Calculated properties

ordered In0.25Al0.25Ga0.5As0.5Sb0.5 (space group Cm)
functional: PBEsol+D3(BJ)
remark: doubtful: it includes the strain energy of another functional's geometry
ΔE_mix vs. Cm InAl3As2Sb2 and Cm InGa3As2Sb2: -6.325 meV per atom